DFT results

Within HSE, monoclinic As$_2$BRb$_3$ (space group #15) is found to have an electronic part of the relative permittivity (ε$_{el}$) of 4.27, an optical index n of 2.07, a linear birefringence of 0.475, a normal-incidence reflectivity from ε$_∞$ of 0.121 and an optical polarizability of 25.3 Å³ per formula unit. Within PBEsol+U, rhombohedral titanium vanadium oxide TiVO$_3$ (space group #148) is found to have an electronic part of the relative permittivity (ε$_{el}$) of 11.8, an ionic dielectric constant of 13.1, an optical index n of 3.43, a linear birefringence of 0.280, a normal-incidence reflectivity from ε$_∞$ of 0.301 and an optical polarizability of 9.62 Å³ per formula unit. Within r2SCAN+rVV10, orthorhombic Cl$_2$OOs (space group #71) is found to have a mean onsite force constant of the osmium atoms of 476 N/m, a mean onsite force constant of the oxygen atoms of 334 N/m and a mean onsite force constant of the chlorine atoms of 128 N/m. VW3Se8 (space group P-6m2) (at 600 K) was studied in r2SCAN+rVV10, where its cubic-to-harmonic force ratio in percent at classical thermal displacements equals 18, its four-phonon share of heat-carrying phonon scattering in per cent equals 5 and its coherences' conductivity κ$_C$ as a percentage of total lattice thermal conductivity equals 0.00. Within r²SCAN, monoclinic F$_8$SiZn$_2$ (space group #12) is found to have a strongest infrared line wavenumber of 718 1/cm, an integrated intensity of the strongest infrared absorption band of 812 km/mol, an infrared intensity sum of 3520 km/mol and a largest ω$_{LO}$ among the polar modes of 834 1/cm. orthorhombic Cu$_2$SeSiTe$_2$ (space group #36) was studied in HSE06 with spin–orbit coupling, where its S (undoped, 600 K) equals -219 uV/K and its S (undoped, 900 K) equals -129 uV/K. Within r²SCAN, CaSnO3 (space group Cmcm) (at 300 K) is found to have a median group velocity of heat-carrying phonons along the direction of highest thermal conductivity of 3.5 km s⁻¹ and a median τ$_{ph}$ (heat carriers, highest-κ direction) of 5.4 ps. Electron carriers in orthorhombic ruthenium sesquisilicide was studied in HSE06 with spin–orbit coupling, where its Seebeck coefficient at 300 K and a carrier concentration of 1e+18 cm⁻³ equals -567 uV/K, its Seebeck coefficient at 300 K and a carrier concentration of 1e+19 cm⁻³ equals -370 uV/K, its Seebeck coefficient at 300 K and a carrier concentration of 1e+20 cm⁻³ equals -183 uV/K and its Seebeck coefficient at 300 K and a carrier concentration of 1e+21 cm⁻³ equals -44 uV/K. Holes in hexagonal barium bromide was studied in r2SCAN with spin–orbit coupling, where its maximum power factor divided by relaxation time at 300 K equals 12 ×10¹⁰ W/(m K² s), its maximum power factor divided by relaxation time at 600 K equals 19 ×10¹⁰ W/(m K² s) and its maximum power factor divided by relaxation time at 900 K equals 22 ×10¹⁰ W/(m K² s). triclinic Ag$_3$C$_2$O$_6$ (space group #2) (at 300 kelvin) was studied in r2SCAN+rVV10, where its lattice contribution to the thermal conductivity parallel to a equals 1.1 W/(m·K), its phonon thermal conductivity along b equals 1.0 W/(m·K) and its c-axis phonon thermal conductivity k$_{ph}$ equals 2.1 W/(m·K). Within PBEsol+U, rhombohedral vanadium molybdenum oxide V$_3$MoO$_6$ (space group #146) is found to have a strongest infrared line wavenumber of 467 1/cm, an integrated intensity of the strongest infrared absorption band of 4930 km/mol, an infrared intensity sum of 10305 km/mol and a largest ω$_{LO}$ among the polar modes of 663 1/cm. orthorhombic lanthanum hafnium selenide La$_2$HfSe$_5$ (space group #62) was studied in r²SCAN, where its r.m.s. amplitude of vibration of lanthanum parallel to the a axis at 298 K equals 0.099 angstrom, its √⟨u_b²⟩ of La at 298 K equals 0.080 angstrom, its u$_{rms}$,∥c(La, 298 K) equals 0.094 angstrom, its r.m.s. amplitude of vibration of hafnium parallel to the a axis at 298 K equals 0.084 angstrom, its √⟨u_b²⟩ of Hf at 298 K equals 0.084 angstrom and its u$_{rms}$,∥c(Hf, 298 K) equals 0.080 angstrom.